Calculated properties

| crystal | space group | case | theory | calculated electronic band gap [eV] | expt. |
|---|---|---|---|---|---|
| Ga2SbAs | Pna21 | - | HSE06 hybrid DFT | 1.07 | GaAs0.5Sb0.5 (alloy, F-43m): band gap 0.81 eV |
| Bi2O3 | C2/c | - | DD-RSH-CAM with spin-orbit coupling | 3.64 | Bi2O3 (phase not stated): band gap 2.8 eV (n-type electrode) |
| Mo1 P2 S2 | P3m1 | - | HSE06 hybrid DFT | 1.05 | - |
| As2 Cu1 Y1 Zn1 | P3m1 | - | HSE06 hybrid DFT | 0.46 | - |
| VS2 | I-4m2 | - | HSE06 hybrid DFT | 0.25 | - |
| B1 F8 N1 | P-43m | - | HSE06 hybrid DFT | 7.09 | - |
| As2 Cd1 Mg1 Zn1 | I41/acd | - | r2SCAN+rVV10 | 0.78 | - |
| In6 Mo1 O12 | R-3 | - | HSE06 hybrid DFT | 3.67 | - |
| Cd2 I1 P1 | P41212 | - | HSE06 hybrid DFT | 2.13 | - |
| Mg1 Se2 Zn1 | Pmn21 | - | HSE06 hybrid DFT | 2.98 | - |
| Ba7 Cl2 F12 | P-6 | - | HSE06 hybrid DFT | 7.60 | - |
| Ca3 Pb1 Se4 | Pm-3m | - | evGW0 | 1.97 | - |
| H2 Mg1 Mo2 N4 | P-3m1 | - | r2SCAN+rVV10 | 1.16 | - |
| RuAsTe | P21/c | - | r2SCAN meta-GGA | 1.08 | - |
| SnGeTeS | R3m | - | HSE06 hybrid DFT | 0.66 | - |
| 12H AlON polytypoid (Al6O3N4) | P63/mmc | - | r2SCAN meta-GGA | 3.21 | - |
| TcN | F-43m | - | HSE06 with spin-orbit coupling | 0.20 | - |
| Al1 C3 N1 Si3 | R3m | - | an optimally tuned hybrid | 2.62 | - |
| Be1 Os1 Pt7 Si3 | R3m | - | r2SCAN meta-GGA | 0.00 | - |
| Fe3 Ru1 S8 | R-3 | - | DD-r2SCANH with spin-orbit coupling | 1.42 | - |
| Cs2 O6 Se1 W1 | Pnma | - | HSE06 hybrid DFT | 4.80 | - |
| Yb2FeH6 | Fm-3m | - | HSE06 hybrid DFT | 1.91 | - |
| Cu1 Hf1 Nb2 | C2/m | spin-paired calculation | r2SCAN meta-GGA | 0.00 | - |
| Cs1 Cu1 Hf1 Te3 | Cmcm | - | r2SCAN+rVV10 | 0.00 | - |
| Cu2 O3 | R-3c | - | r2SCAN+U | 0.92 | - |
| ThIrH | P-6m2 | - | HSE06 hybrid DFT | 0.00 | - |
| Ga4 Te5 | R32 | - | r2SCAN+rVV10 | 0.64 | - |
| Ge1 Sb1 Se1 | Pnna | - | r2SCAN+rVV10 | 1.35 | - |
| O1 Tl2 | P-3m1 | - | HSE06 hybrid DFT | 1.01 | - |
| Mg1 Na2 Si1 | F-43m | - | HSE06+D3 | 0.51 | - |
| Ge31 Si1 | P-42m | - | HSE06 hybrid DFT | 0.77 | - |
| Al6 Sb4 Te3 | Imm2 | - | HSE06 hybrid DFT | 1.53 | - |